Simulation summary

crystal; space group; system; measured; functional; result
C₃H₁₂GaN; R3m; -; -; LDA; directionally averaged hole effective mass (harmonic mean) 1.755 m0
BiOI; -; sheet; -; GGA-PBEsol; directionally averaged hole effective mass (harmonic mean) 0.467 m0
Hf₂O₈Pb₂Zr; C2/m; -; -; GW (G0W0@r2SCAN); calculated direct band gap 4.949 eV
cubic CdSe; F4̄3m; -; CdSe (α, P63mc): formation enthalpy -136.4 kJ/mol (298.15 K, emf); RPA@r2SCAN; heat of formation -0.7 eV per atom
As₄Ta₃W; Cm; -; -; r²SCAN; calculated energy gap 0.0 eV
Al₃Ga₅P₈; R3m; -; -; PET-OMAD-S (machine-learned potential); min. optical phonon freq. at Γ (imag. as negative) 39.12 cm^-1
NZn₄; Pm3̄m; -; -; vdW-DF2; "density of states within about 0.2 eV of the Fermi energy 0.507 states/eV per atom; C11 29.54 GPa; C12 52.08 GPa; C44 10.08 GPa"
Se₂Te₆TiZr₃; P2/m; -; -; mBEEF; density of states within about 0.4 eV of the Fermi energy 0.290 states/eV per atom
Au₃Co₃Fe; Cm; -; -; MACE-MPA-0 (machine-learned potential); heat of formation 0.2 eV per atom
TiNbV2N4; P4/mmm; +2% biaxial strain in the (110) plane, other dimensions held; -; GFN1-xTB (tight binding); "elastic strain energy 9.568 meV/atom; average in-plane stress (tensile positive) 8.383 GPa"
Al₅Ga₂P₇; R3m; -; -; mBEEF; calculated energy gap 2.0 eV
Ba2Li2STeF2; P4mm; -; -; r2SCAN+rVV10; atomic volume 22 A^3/atom
C₃SiTaV₅; P3m1; -; -; LDA; "density of states within about 0.2 eV of the Fermi energy 0.799 states/eV per atom; DOS spin polarization near EF -3.74 %; largest atomic spin magnetic moment 0.158 μB"
Hf₃O₈Zr; P4̄m2; -3% (001) biaxial strain, out-of-plane dimension fixed; -; HSE06@PBE; calculated direct band gap 6.495 eV
Pt4PdNi; Cmmm; -; -; r²SCAN; atomic volume 15 A^3/atom
CsI₄MgRb; Cmcm; -; -; r²SCAN; atomic volume 45 A^3/atom